With DD-RSH-CAM, we obtain for substitutional molybdenum on the aluminum site in CuAu-ordered Ga0.5Al0.5As (ordered alloy) a zero-phonon line for hole capture in charge state 0 of 1.02 eV, a reorganisation energy λ for hole capture by a centre of charge 0 of 0.25 eV, a mean phonon energy Eph for capture of a hole by the 0 charge state of 25 meV, a Huang–Rhys factor S (lower bound, hole capture, q = 0) of 10.2, a classical hole capture barrier from the configuration coordinate diagram (initial charge 0) of 0.58 eV and an emission peak energy for radiative hole capture in charge state 0 of 0.77 eV. Calculations on interstitial Ti in zinc-blende GaAs (space group F-43m) with HSE06 (remark: a lower state may be missing; this method missed its lab check on levels) yield a zero-phonon transition energy for electron capture by the q = +2 defect of 0.80 eV, a relaxation energy E_rel (electron capture, initial charge +2) of 0.12 eV, a mean phonon energy Eph for capture of an electron by the +2 charge state of 24 meV, a S (Huang–Rhys, lower bound) for e⁻ capture at q = +2 of 5.1, a classical barrier for nonradiative electron capture in the +2 charge state of 0.91 eV and a photoluminescence peak energy for radiative recombination of a conduction-band electron with the defect in charge state +2 of 0.67 eV. With DD-RSH-CAM, we obtain for Mo on Al's site in GaAl3P4 (space group P-43m) (an ordered alloy) a zero-phonon line for hole capture in charge state 0 of 1.37 eV, a reorganisation energy λ for hole capture by a centre of charge 0 of 0.23 eV, a mean phonon energy Eph for capture of a hole by the 0 charge state of 39 meV, a Huang–Rhys factor S (lower bound, hole capture, q = 0) of 5.9, a classical hole capture barrier from the configuration coordinate diagram (initial charge 0) of 1.41 eV and an emission peak energy for radiative hole capture in charge state 0 of 1.14 eV. Calculations on copper in an interstitial position in alpha-TeO2 with HSE06 (remark: a lower state may be missing; this method missed its lab check on levels) yield a zero-phonon transition energy for electron capture by the q = +2 defect of 2.63 eV, a relaxation energy E_rel (electron capture, initial charge +2) of 1.03 eV, a mean phonon energy Eph for capture of an electron by the +2 charge state of 54 meV, a classical barrier for nonradiative electron capture in the +2 charge state of 0.63 eV, a photoluminescence peak energy for radiative recombination of a conduction-band electron with the defect in charge state +2 of 1.61 eV and an emission FWHM at 300 K for electron capture in charge state +2 of 0.63 eV. Calculations on ruthenium in an interstitial position in AlAs with DD-RSH-CAM (remark: a lower state may be missing; this method missed its lab check on levels) yield a zero-phonon transition energy for electron capture by the q = +1 defect of 1.31 eV, a relaxation energy E_rel (electron capture, initial charge +1) of 0.26 eV, a mean phonon energy Eph for capture of an electron by the +1 charge state of 29 meV, a S (Huang–Rhys, lower bound) for e⁻ capture at q = +1 of 8.7, a classical barrier for nonradiative electron capture in the +1 charge state of 1.10 eV and a photoluminescence peak energy for radiative recombination of a conduction-band electron with the defect in charge state +1 of 1.06 eV. Calculations on Ti on Ga's site in wurtzite GaN (space group P63mc) with r²SCAN with HSE06 band edges + a polaron self-interaction correction (remark: this method missed its lab check on levels) yield a zero-phonon line for hole capture in charge state 0 of 2.93 eV, a reorganisation energy λ for hole capture by a centre of charge 0 of 0.56 eV, a mean phonon energy Eph for capture of a hole by the 0 charge state of 79 meV, a Huang–Rhys factor S (lower bound, hole capture, q = 0) of 7.1, a classical hole capture barrier from the configuration coordinate diagram (initial charge 0) of 2.49 eV and a luminescence band width at 300 K for capture of a hole by the defect with charge 0 of 0.52 eV. Calculations on substitutional hafnium on the germanium site in ordered GeSe0.75S0.25 (space group P-1) (ordered alloy, Wyckoff position 2i with 1 S and 2 Se neighbors at an average distance of 2.53 Å) with HSE06 (remark: a lower state may be missing; a less sure level) yield a zero-phonon line for hole capture in charge state +1 of 0.77 eV, a reorganisation energy λ for hole capture by a centre of charge +1 of 0.20 eV, a mean phonon energy Eph for capture of a hole by the +1 charge state of 26 meV, a classical hole capture barrier from the configuration coordinate diagram (initial charge +1) of 0.40 eV, an emission peak energy for radiative hole capture in charge state +1 of 0.57 eV and a luminescence band width at 300 K for capture of a hole by the defect with charge +1 of 0.25 eV. Calculations on substitutional boron on the nitrogen site in ordered Sc0.125Al0.875N (space group Cm) (chemically ordered alloy, 2a site, 4 Al neighbors, mean bond length 1.94 Å) with DD-RSH-CAM yield a zero-phonon line for hole capture in charge state -1 of 3.23 eV, a reorganisation energy λ for hole capture by a centre of charge -1 of 0.74 eV, a mean phonon energy Eph for capture of a hole by the -1 charge state of 72 meV, a Huang–Rhys factor S (lower bound, hole capture, q = -1) of 10.2, a classical hole capture barrier from the configuration coordinate diagram (initial charge -1) of 2.11 eV and an emission peak energy for radiative hole capture in charge state -1 of 2.50 eV.